Calculated properties

With r2SCAN, we obtain for an O vacancy with added Se near the interface of amorphous Al2O3 on amorphous InGaZnO4 (0.2 Å into the amorphous InGaZnO4 from interface 1) (remark: one site in one model; shallow levels aren't counted; the passivant doesn't stay bonded at the defect; includes a wider rearrangement of the stack; a more oxidized form may be more stable; its depth differs with its charge) a stable charge with the Fermi level at the VBM of amorphous InGaZnO4 of 6 e and a stable charge with the Fermi level at the CBM of amorphous InGaZnO4 of 0.00 e.